DFT results

| Compound | Space group | Case | Functional | Surface energy [J/m²] |
|---|---|---|---|---|
| Li2HgSiSe4 | I-42m | (100) surface, 14.3 Å film | DFT-PBEsol | 0.44 |